Calculations on AgCaMgY in F-43m, #216 (uniaxially strained by +3.6% along [110]) with optB88-vdW yield an electronic density of states near the Fermi level (within about 0.2 eV) of 0.739 states/eV per atom, a Fermi-surface average of vF of 3.941 10⁵ m/s, a total energy per atom referenced to zero strain of 6.573 meV atom⁻¹ and a stress along the uniaxial loading direction (positive for tension) of 2.320 GPa.
Calculations on IrLaSr in Cmcm, #63 (using the SrLaCo cell parameters) with HSE06 yield an electronic density of states near the Fermi level (within about 0.2 eV) of 0.562 states/eV per atom.
Calculations on Ta2Ti2GeSi in P4mm (on the lattice of Zr2Ti2GeSi) with HSE06 yield an electronic density of states near the Fermi level (within about 0.2 eV) of 0.559 states/eV per atom.
Calculations on C5Mo2Si3 in R3m, #160 (uniaxially strained by -1.5% along [0001]) with r2SCAN yield an electronic density of states near the Fermi level (within about 0.2 eV) of 0.301 states/eV per atom, a total energy per atom referenced to zero strain of 3.487 meV atom⁻¹ and a stress along the uniaxial loading direction (positive for tension) of -6.505 GPa.
With WC, we obtain for LuNi4Sn in Cmmm, #65 an electronic density of states near the Fermi level (within about 0.2 eV) of 0.762 states/eV per atom.
With OFR2, we obtain for Bi2InOSc in P4/mmm, #123 an electronic density of states near the Fermi level (within about 0.2 eV) of 0.455 states/eV per atom.
Calculations on CSiY3 in Pm-3m, #221 with LDA yield an electronic density of states near the Fermi level (within about 0.2 eV) of 0.392 states/eV per atom.
Calculations on CsCl-type MnRh with r2SCAN yield an electronic density of states near the Fermi level (within about 0.2 eV) of 0.817 states/eV per atom, a Fermi-surface average of vF of 4.076 10⁵ m/s, a spin polarisation in the vicinity of the Fermi level of 68.15 % and a highest spin moment of any atom of 3.764 μ_B. Experiment gives MnRh (tetragonal CuAu (L1_0) type, P4/mmm) an ordered moment of 2.3 μB (for Mn, 77 K, neutron diffraction).